DFT results

## Ti₂SrBaO₆ (space group #123), uniaxial strain ε = +3% along [001]
GGA-PBEsol results
unit-cell parameter a: 3.914 angstrom
lattice parameter c: 8.114 angstrom
density: 5.566 g/cc
avg. NN distance rNN: 2.134 angstrom
shortest Ba nearest-neighbour distance: 2.768 angstrom
distance from barium to the furthest atom in its first coordination sphere: 2.869 angstrom

## HfTi3Si4 (space group P21/m), -1.5% biaxial strain in the (001) plane
WC results
density of states within about 0.4 eV of the Fermi energy: 0.385 states/eV per atom

## BiSnAu₁₀ (space group #5), uniaxial strain ε = +0.8% along [100]
MACE-MPA-0 (machine-learned potential) results
E(ε) − E(0): 0.102 meV/atom
uniaxial normal stress (compression negative): 0.207 GPa

## NaK₅Se₃ (space group #189)
PET-MAD-S 1.6+D3(BJ) (machine-learned potential) results
heat of formation: -1.2 eV atom⁻¹

## InGaO3 (space group R-3), +1.6% biaxial strain in the (0001) plane
PW91 results
orientationally averaged effective hole mass (harmonic average): 2.007 m0
E(ε) − E(0): 6.605 meV/atom
average of the two in-plane principal stresses (tension taken as positive): 5.628 GPa

## Hg₂SSe (space group #160)
Stillinger-Weber (force field) results
min. optical phonon freq. at Γ (imag. as negative): 49.95 cm⁻¹

## Nb₂TaN₃ (space group #12)
PET-OMat-S (machine-learned potential) results
cell volume per atom: 11 A^3/atom

## Y2ScAlO6 (space group R-3)
MACE-MPA-0 (machine-learned potential) results
bulk elastic modulus: 143 GPa

## Al₂ScLaO₆ (space group #123)
SevenNet-0 (machine-learned potential) results
Hill-averaged shear modulus GH: 94.36 GPa
Hill-averaged Young's modulus: 245.8 GPa
single-crystal elastic constant C11: 335.7 GPa
single-crystal elastic constant C12: 157.1 GPa
single-crystal elastic constant C13: 131.6 GPa
single-crystal elastic constant C33: 352.2 GPa

## SnIn₃Ag₃Sb (space group #6)
PET-OMAD-S (machine-learned potential) results
bulk elastic modulus: 58 GPa

## FeSi (space group Pm-3m)
LAK results
remark: doubtful
density of states within about 0.2 eV of the Fermi energy: 0.090 states/eV per atom

## MgSiO₃ (space group #12)
GGA-PBEsol results
min. optical phonon freq. at Γ (imag. as negative): 164.4 cm⁻¹

## Pb3ZrTi2O9 (space group Cmm2), +4.5% shear strain between [010] and [100]
HSEsol results
calculated energy band gap: 3.5 eV

## CdHfO3 (space group R3c)
GGA-PBEsol results
density: 8.888 g/cc
avg. NN distance rNN: 2.082 angstrom
unit-cell parameter a: 5.524 angstrom
average distance from the Hf site to its 6 nearest neighbors: 2.090 angstrom

## Zr₂SSe₃ (space group #156)
GFN1-xTB (tight binding) results
remark: doubtful: it relaxed to a cell whose proportions differ from the given one's by over 8%
min. optical phonon freq. at Γ (imag. as negative): 10.15 cm⁻¹

## AlGaP₂ (space group #115), biaxially strained by +1% in the (001) plane
PET-OMAD-S (machine-learned potential) results
E(ε) − E(0): 1.479 meV/atom
average of the two in-plane principal stresses (tension taken as positive): 1.162 GPa

## HfWO5 (space group Amm2)
GGA-PBE results
cell volume per atom: 14 A^3/atom

## LiAg3Cl4 (space group C2/m), +1.5% biaxial strain in the (001) plane
GGA-PBEsol results
average electron effective mass: 0.30 m0

## Ge₃Sn (space group #186)
PET-OMat-S (machine-learned potential) results
heat of formation: 0.0 eV atom⁻¹

## Al₂Cu₂Ni (space group #160)
SevenNet-l3i5 (machine-learned potential) results
Hill-averaged shear modulus GH: 46.43 GPa
Hill-averaged Young's modulus: 126.3 GPa
single-crystal elastic constant C11: 234.8 GPa
single-crystal elastic constant C12: 144.2 GPa
single-crystal elastic constant C13: 94.04 GPa
single-crystal elastic constant C33: 228.8 GPa

## TaLi₅O₅ (space group #12), uniaxial strain ε = +0.8% along [100]
GGA-PBE results
unit-cell parameter a: 9.898 angstrom
b: 4.016 angstrom
lattice parameter c: 5.848 angstrom
density: 4.462 g/cc
avg. NN distance rNN: 1.977 angstrom
shortest Ta nearest-neighbour distance: 1.997 angstrom

## Mn (space group #229)
GGA-PBE results
remark: not the ground state; doubtful
Hill-averaged Young's modulus: 160.1 GPa
single-crystal elastic constant C11: 261.8 GPa
Voigt-Reuss-Hill Poisson ratio ν_VRH: 0.392
experiment: Mn (α, I-43m): Young's modulus = 198 GPa; Mn (α, complex cubic, I-43m): Poisson's ratio = 0.24

## Al2PAs (space group P-4m2), +1.8% shear strain between [100] and [001]
PET-MAD-S 1.6 (machine-learned potential) results
min. optical phonon freq. at Γ (imag. as negative): 127.6 cm⁻¹

## InTe, ultrathin sheet
PBE+D3(BJ) results
electron affinity: 3.8 eV